Computed values

[PBE] AlB2-type MnB₂, neutral V(Mn), 24-atom cell: average DOS within approximately ±0.4 eV of the Fermi level = 0.312 states/eV per atom, DOS spin polarization near EF = 18.12 %, net magnetic moment of the simulation cell (spin only) = 3.718 μB, largest on-site spin moment = 2.407 μB
[r2SCAN] A15 Mo3Si (Pm-3n), neutral Mo vacancy, 32-atom cell: average DOS within approximately ±0.4 eV of the Fermi level = 0.475 states/eV per atom
[PBE+D3(BJ)] MgNSe₃ (R-3): average DOS within approximately ±0.4 eV of the Fermi level = 0.183 states/eV per atom
[GFN1-xTB (tight binding)] NbWS4 (P-6m2): average DOS within approximately ±0.4 eV of the Fermi level = 0.493 states/eV per atom
[rSCAN] Mo3WSi8 (Immm): average DOS within approximately ±0.4 eV of the Fermi level = 0.101 states/eV per atom
[LDA] PdTeSe (P3m1): average DOS within approximately ±0.4 eV of the Fermi level = 0.409 states/eV per atom
[GFN1-xTB (tight binding)] SiC (C2): average DOS within approximately ±0.4 eV of the Fermi level = 0.214 states/eV per atom
[PBEsol] Ti₂CGe MAX phase (P6₃/mmc), Sc(Ti), 1 in 16: average DOS within approximately ±0.4 eV of the Fermi level = 0.415 states/eV per atom
[r2SCAN] La₂Sb (I4/mmm), Sn(Sb), 1 in 10: average DOS within approximately ±0.4 eV of the Fermi level = 1.036 states/eV per atom
[r2SCAN] ZrNbCN (R3m): average DOS within approximately ±0.4 eV of the Fermi level = 0.314 states/eV per atom
[PBEsol] LiCdSn (P6₃/mmc), Zn(Sn), 8.33% Zn: average DOS within approximately ±0.4 eV of the Fermi level = 0.286 states/eV per atom
[PBEsol] WMoGeSi₃ (P4mm): average DOS within approximately ±0.4 eV of the Fermi level = 0.151 states/eV per atom
[r2SCAN] Pd₆ZnPb (P4/mmm), Ag(Pb), 1 in 4: average DOS within approximately ±0.4 eV of the Fermi level = 0.806 states/eV per atom
[PBEsol] L1₁-ordered PtCu, Ag(Pt), 12.5% Ag: average DOS within approximately ±0.4 eV of the Fermi level = 0.459 states/eV per atom
[r2SCAN] In₂Ga₄AsSb₅ (Pm), neutral V(Ga) (site 2 of 4), 24-atom cell: average DOS within approximately ±0.4 eV of the Fermi level = 0.302 states/eV per atom
[r2SCAN] NbMoAl₆ (P4/mmm), Si(Al) (next to 8 Al and 4 Mo), 1 in 24: average DOS within approximately ±0.4 eV of the Fermi level = 0.335 states/eV per atom
[PBEsol] BaCaNb₂O₆ (P4mm): average DOS within approximately ±0.4 eV of the Fermi level = 0.272 states/eV per atom
[LAK] Pt4NiSi5 (P3m1): average DOS within approximately ±0.4 eV of the Fermi level = 0.354 states/eV per atom
[PBEsol] PdZnAl6 (Pmmm), neutral O interstitial, 32-atom cell: average DOS within approximately ±0.4 eV of the Fermi level = 0.342 states/eV per atom
[PBEsol] Ti₈Al₄CN₃ (P-3m1), Ga(Al) (site 1 of 2), 8.33% Ga: average DOS within approximately ±0.4 eV of the Fermi level = 0.436 states/eV per atom
[PBE+D3(BJ)] NbWS2Se2 (P-6m2), Sb substituting for S, 12.5% Sb: average DOS within approximately ±0.4 eV of the Fermi level = 0.405 states/eV per atom
[r²SCAN+D3(BJ)] SnSi₄C₃Ge₂ (Cm): average DOS within approximately ±0.4 eV of the Fermi level = 0.112 states/eV per atom
[LDA] VMoO₅ (P4/n), N(O) (1-fold site), 10% N: average DOS within approximately ±0.4 eV of the Fermi level = 0.142 states/eV per atom, DOS spin polarization near EF = 14.84 %, net magnetic moment of the simulation cell (spin only) = 0.488 μB, largest on-site spin moment = 0.281 μB
[PBEsol] ordered Ta₀.₅Nb₀.₅N (Pmm2): average DOS within approximately ±0.4 eV of the Fermi level = 0.093 states/eV per atom